[RPBE on r2SCAN+rVV10 geometries] ferroelectric Pca2_1 Hf0.5Zr0.5O2(001) film sandwiched between Ru(0001) electrodes under short-circuit conditions, 8 cation planes thick, ordered alloy, hcp Ru strained to fit the film, abrupt single-domain model, polarization counted from cubic fluorite (remark: not checked against measurements; the electrode is strained by up to 5.9%): internal electric field along the film normal (positive along the polarization) = 1.1 MV/cm
[rev-vdW-DF2 on r2SCAN+rVV10 geometries] organosilica glass (SiCOH) with equimolar CH3 and Si (model composition Si22C22O33H66), reaction Si-O + HBr → Si-Br + H-O of one molecule with one Si-O bond, at one 1.65 Å bond picked for a low product, with the attacked Si bonded to 3 O and 1 C, and the leaving O to 2 Si at an angle of 128° to the bond (remark: not checked against measurements; the glass is a bond-switching model): initial-state energy (molecule next to the bond) referenced to the free gas and the bare glass = -0.13 eV
[LAK on r2SCAN geometries] a-InGaZnO4, Zn atom (bonded to 4 O; 3.76 Å from the defect) at an O vacancy holding one H (charge +1; as H on metal; the missing O was bonded to 3 In and 1 Zn; nearest metals Zn at 1.8 Å, In at 2.1 Å, In at 2.4 Å, In at 2.5 Å and Ga at 3.6 Å) (remark: such values missed their lab check; a learned potential made the glass): nuclear quadrupole coupling constant C_Q of ⁶⁷Zn = 18.6 MHz
[r2SCAN] orthorhombic dinickel silicide (Ni2Si) (Pnma), native nickel interstitial (Ni(i)) (remark: a host atom left its site as it relaxed; may depend on the cell's size; another form has nearly the same energy): point-defect relaxation volume from a 192-site supercell calculation = 17.8 Å³, shortest defect–Si distance = 2.15 Å, Bader charge of the Ni defect atom = -0.50 e
[r2SCAN + transition-state theory] an O vacancy in amorphous In-Ga oxide (In:Ga = 1:1), 180-atom sample no. 3 (remark: a learned potential made the glass; not checked against measurements; corrected for the glass's own relaxation): log₁₀(D / cm² s⁻¹) at 100 °C for E_F = E_CBM, including trapping at q = 0 = -24.3, log₁₀(D / cm² s⁻¹) at 200 °C for E_F = E_CBM, including trapping at q = 0 = -19.3, log₁₀(D / cm² s⁻¹) at 300 °C for E_F = E_CBM, including trapping at q = 0 = -16.1
[ωB97M-V//ωB97X-D3(BJ)] SiHCl2 + H2 abstraction channel of the gas-phase H + SiH2Cl2 reaction (remark: this method missed its lab check on activation energies): enthalpy of the doublet transition state relative to the separated reactants at 298 K = 14.1 kJ mol⁻¹
[B2GP-PLYP-D3(BJ)//ωB97X-D3(BJ)] gaseous TiCl(NH2)⁻, doublet, anion of: amidochlorotitanium (remark: spin-contaminated): quartet-state electronic energy with respect to the doublet state = 0.15 eV
[HSE06 (relaxed in HSE06)] peroxide O-O dimer (self-trapped holes, defect charge +2) in amorphous In-Ga-O (3:1 In:Ga), mean over sites at the top of the valence band (remark: a learned potential made the glass; not checked against measurements, and a related check on crystals missed): effective U parameter (correlation energy) = -0.89 eV
[scalar-relativistic MP2] isolated neutral C–Mo atom pair, lowest electronic state found, head-on collision, by centre-of-mass energy (remark: not checked against measurements): distance of closest approach at 1000 eV = 0.4004 Å, distance of closest approach at 3000 eV = 0.2564 Å
[optB88-vdW on rev-vdW-DF2 geometries] clean Au(111), ordered monolayer of the thiol C6HF5S (R-SH → RS* + ½ H2, R = pentafluorophenyl), 2.75 molecules per nm², 1 per cell (remark: this kind of calculation missed its lab check; without the metal adatoms that real thiolates bind; such changes were mostly too negative; noisy by about 0.05 eV; without the herringbone reconstruction): ΔWF upon coating = 0.10 eV
[ωB97X-D3(BJ)] gaseous SiCl(NH2), name: amidochlorosilicon: silicon–chlorine distance = 2.100 Å, silicon–nitrogen distance = 1.700 Å, θ(Cl–Si–N) = 98 °
[rev-vdW-DF2] clean Si(001)-(2×1) surface, band of the Si-H stretch of SiH bonded to three Si (one mode per cell) at the reacting site after the step SiH3CH3(g) → SiH2CH3* + H* (at neighbouring atoms of two dimers in one row (bare Si and bare Ge)), 2.4 nm² cell (remark: the product may have lower forms): mean bond distance of the stretching bonds = 1.509 Å
[a collision-limit estimate on ωB97M(2)//PBE0-D3(BJ)] gas-phase reaction In(NH2) → In + NH2 (remark: not checked against measurements; spin-orbit coupling is treated only roughly): upper-bound log10 k(p→∞) at 200 °C, with k in s⁻¹ = -17.9, upper-bound log10 k(p→∞) at 300 °C, with k in s⁻¹ = -12.1, upper-bound log10 k(p→∞) at 400 °C, with k in s⁻¹ = -8.0
[PBE0-D3(BJ)] gas-phase reaction GaMe2(iPr-amd) → GaMe2 + iPr-amd, iPr-amd: N,N'-diisopropylacetamidinato (remark: not checked against measurements): BDE_298 = 403.1 kJ mol⁻¹, molar reaction entropy Δ_rS_m at 298 K and 1 bar = 199 J/(mol K)
[LAK on r2SCAN geometries] P-site-doped InP (F-43m) with 7.3×10²⁰ Se atoms per cm³ (3.7% of that sublattice), periodic array of neutral dopants, at the undoped r2SCAN+rVV10 lattice, no spin-orbit coupling (remark: the same calculation in HSE06 missed its lab check): computed doping-induced change in the separation of the host-like conduction and valence band edges = -0.044 eV
[HSE06 (relaxed in HSE06)] one added water molecule (whole or as two hydroxyls) in amorphous Ga-Zn oxide (Ga:Zn = 2:1), at a site beside a void where it rests at charge 0 as two hydroxyls, with O bonded to Zn at 1.98 Å, Zn at 2.31 Å, and O bonded to Ga at 1.91 Å, Zn at 1.98 Å, Fermi level at the conduction band minimum, against water vapour (remark: a learned potential made the glass; not checked against measurements, and a related check on crystals missed; without dispersion; one site in one model; includes a lasting rearrangement of the glass): E_form, charge state 0 = -0.34 eV
[optB88-vdW//rev-vdW-DF2] reaction RuCp2* → Ru(cyclo[CCHCHCHCH])(Cp)* + H* on Ru(0001) precovered with 1.9 (Cp) per nm², 1.59 nm² cell (remark: the same calculation in rev-vdW-DF2 missed its lab check on clean surfaces' barriers): E_a from the adsorbed reactant = 0.17 eV
[r2SCAN on r2SCAN+rVV10 geometries] clean Mo(110), Si atom (bonded to 4 Cl) of intact adsorbed SiCl4, coverage 0.89 per nm² (remark: at best metastable, as a reacted form is lower): Bader atomic charge q(Si) in the electronic ground state = 2.84 e, Q_Bader of Si (final state, incl. core-hole charge) = 1.78 e, Bader electrons gained by the adsorbate upon core-hole creation (overestimates the charge transfer) = 1.08
[DD-RSH-CAM] HfSiO4 (I41/amd), Ru on Hf's site (remark: less sure for a partly filled d or f shell): (2+/+) double donor level above the valence band = 0.73 eV, (2+/+) double donor level below the conduction band = 8.14 eV, (+/0) donor level above the valence band = 2.02 eV, (+/0) donor level below the conduction band = 6.85 eV, (0/-) acceptor level above the valence band = 2.99 eV, (0/-) acceptor level below the conduction band = 5.87 eV
[transition-state theory on r2SCAN+rVV10] CaMgSi2O6 (amorphous), reaction Mg-O + H2O → Mg-OH + H-O of one molecule with one Mg-O bond, at one 2.01 Å bond picked as typical, with the attacked Mg bonded to 6 O, and the leaving O to 1 Si, 2 Mg and 1 Ca at angles of 100°, 110° and 126° to the bond (remark: not checked against measurements; a learned potential made the glass; other bonds change too; includes the molecule's move from another atom, where it may react more easily; the attacked bond doesn't fully break; no tunnelling or back reaction): log10 prefactor (s⁻¹, incl. ZPE term, 25 °C) = 13.1, log10 prefactor (s⁻¹, incl. ZPE term, 400 °C) = 13.2, log10 prefactor (s⁻¹, incl. ZPE term, 900 °C) = 13.3
[optB88-vdW//rev-vdW-DF2] Rh(111): Rh(CF3C(O)CC(CF3)O)(CO)2* -> Rh(CO)2* + CF3C(O)CC(CF3)O* (remark: the same calculation in rev-vdW-DF2 missed its lab check; the barrier may be far too high, as the path may not begin at the reactant's lowest pose): E_a from the adsorbed reactant = 0.67 eV
[r2SCAN] Cu (Fm-3m), interstitial F, most stable site, F next to 6 Cu: nearest F–Cu separation = 2.06 Å, distance between the F atom and the closest Cu site of the perfect lattice = 1.79 Å
[transition-state theory on ωB97M-V//r2SCAN+rVV10] amorphous Si3N4 surface with 4.3 NH2 nm⁻² and 4.3 NH nm⁻², (1-ethyl-1,4-cyclohexadiene)(ethylbenzene)ruthenium adsorbed on a full inhibitor layer of acetic acid (bound by AcOH + NH2* → C2H3O2* + NH3; 4.3 per nm²), 1.16 nm² cell, gas at 10 Pa (remark: not checked against measurements; crowded by its periodic images; one patch of a glass that a learned potential made; the slab has a lower form; with estimated vibrations): log10 of the equilibrium site occupancy (fraction of sites) by the intact molecule at 250 °C, neglecting reactions = -5.2
[transition-state theory on RPBE//r2SCAN+rVV10] hydroxylated (-111) surface of monoclinic ZrO2, bearing 4.5 bridging OH groups per square nanometre, reaction O-H* + O-HfCl3* → (O)2HfCl2* + HCl (later ligand exchange; following O-H* + HfCl4 → O-HfCl3* + HCl; the grafted Hf is bonded to two O and one OH of the surface), 1.33 nm² cell (remark: r2SCAN+rVV10 missed its lab check on barriers; the products lie above the transition state; the saddle may be that of another motion): log₁₀ of the first-order rate constant for barrier crossing at 100 °C, in s⁻¹ = -5.8, log₁₀ of the first-order rate constant for barrier crossing at 200 °C, in s⁻¹ = -1.7, log₁₀ of the first-order rate constant for barrier crossing at 300 °C, in s⁻¹ = 1.0, log₁₀ of the first-order rate constant for barrier crossing at 400 °C, in s⁻¹ = 2.9
[transition-state theory on r2SCAN+rVV10] amorphous SiO2 surface with an OH density of 4.1 nm⁻², MoCl5 adsorbed on a full inhibitor layer of 1,3-dimethylimidazol-2-ylidene (bound by IMe + H* → C5H9N2*; 0.7 per nm²), 1.45 nm² cell (remark: not checked against measurements; one patch of a glass that a learned potential made; the slab has a lower form; with estimated vibrations): Arrhenius activation energy for molecular desorption (400 °C) = 2.20 eV, log10 A (s⁻¹), molecular desorption, 400 °C = 17.7, common logarithm of k_des in s⁻¹ for the molecularly adsorbed species leaving intact at 250 °C = -3.5, common logarithm of k_des in s⁻¹ for the molecularly adsorbed species leaving intact at 400 °C = 1.2, common logarithm of k_des in s⁻¹ for the molecularly adsorbed species leaving intact at 550 °C = 4.2
[HSE06] CuAu-ordered Ga0.5Al0.5As, gadolinium-for-gallium substitution (Gd(Ga)), an ordered alloy: d_NN(Gd–As) at q = 0 = 2.75 Å, displacement of Gd from the lattice site in charge state 0 = 0.06 Å
[ωB97M-V//ωB97X-D3(BJ)] gaseous GaH(OH2), name: aquahydridogallium (remark: not checked against measurements): ionization energy without geometry relaxation = 7.70 eV, adiabatic IE = 7.38 eV, EA (adiabatic, anion made up of loosely associated fragments) = 0.21 eV, VDE of the anion (dissociated into weakly bound fragments) = 0.47 eV
[r2SCAN ΔSCF on r2SCAN+rVV10 geometries] bare monoclinic HfO2(-111), Mo atom (in F5Mo; bonded to 5 F, and to 2 O of the surface) of reacted MoF6 (split into F5Mo (on Hf and O) and F (on Hf)), coverage 0.76 per nm² (remark: its lab check passed, but had no case like this; its calibration, in a metal, may not carry over; other products may be lower; less sure, as electrons probably drifted into a level that the hole pulls down; functionals disagree widely; less sure for a transition metal in a compound): Mo 3d5/2 core-level binding energy (CLBE, from the surface's pre-adsorption vacuum level, aligned to one measured peak) = 239.73 eV
[PBEsol] cubic Sn2Ir (Fm-3m), r2SCAN structure: average Fermi velocity = 8.20 ×10⁵ m/s
[r2SCAN+rVV10 with PBEsol's Born charges and ε∞] rutile TiO2 with 2 Al for Ti and 1 O vacancy in 8 formula units, lowest arrangement found, (101) film strained 50% of the way to the lattice of SnO2, space group P1, the ideal rutile cell's axes, single domain at 0 K and fixed strain (remark: this method missed its lab check; the cell is polar, so this may be a frozen ferroelectric's response; undoped rutile TiO2 comes out much too soft): directionally averaged static relative permittivity ε_r = 47.9, static relative permittivity along the film normal = 65.8, static dielectric constant ε_0 in the a direction = 28.1, static dielectric constant along b = 29.2, static permittivity ε_c = 86.6
[PBEsol] wurtzite Al0.67Sc0.33N with Zn on 4.17% of the cation sites and O on 4.17% of the anion sites, stress-free, one quasi-random Al30Sc16Zn2N46O2 cell (remark: the same calculation in r2SCAN+rVV10 missed its lab check): ion-clamped dielectric constant perpendicular to c = 5.41, ε_zz^∞ (z ∥ c) = 5.77
[transition-state theory on optB88-vdW//r2SCAN+rVV10] hydroxylated hexagonal La2O3(0001), with 10.0 OH per nm², reaction OH* + aniline → NHPh* + H2O, 1.20 nm² cell, gas at 10 Pa (remark: r2SCAN+rVV10 missed its lab check on sticking probabilities; the slab has a lower form; the surface has many forms, and lower ones may exist): base-10 logarithm of the reactive sticking coefficient, 250 °C = -6.8